| formula | space group | theory | result |
|---|---|---|---|
| MgV4O9 | P4/n | r2SCAN+U | modulus of the vanadium nuclear quadrupole coupling e²Qq/h 8.65 MHz; V NQR frequency ν$_{NQR}$ (highest line) 1.80 MHz |
| Y$_{2}$O$_{2}$(CN$_{2}$) | P$\bar{3}$m1, No. 164 | r2SCAN | modulus of the oxygen nuclear quadrupole coupling e²Qq/h 0.448 MHz; O NQR frequency ν$_{NQR}$ (highest line) 0.134 MHz; nitrogen electric field gradient (V$_{zz}$) 1.52 ×10²¹ V/m²; electric field gradient asymmetry η at the nitrogen nucleus 0.00; modulus of the nitrogen nuclear quadrupole coupling e²Qq/h 0.749 MHz; N NQR frequency ν$_{NQR}$ (highest line) 0.562 MHz |
| SrZnO2 | Pnma | r2SCAN | modulus of the zinc nuclear quadrupole coupling e²Qq/h 12.9 MHz; Zn NQR frequency ν$_{NQR}$ (highest line) 3.87 MHz |
| Cs$_{2}$CuNiCl$_{6}$ | I4/mmm, No. 139 | r2SCAN+U+rVV10 | modulus of the copper nuclear quadrupole coupling e²Qq/h 65.7 MHz; Cu NQR frequency ν$_{NQR}$ (highest line) 32.9 MHz; nickel electric field gradient (V$_{zz}$) -10.4 ×10²¹ V/m²; electric field gradient asymmetry η at the nickel nucleus 0.00; modulus of the nickel nuclear quadrupole coupling e²Qq/h 40.8 MHz; Ni NQR frequency ν$_{NQR}$ (highest line) 20.4 MHz |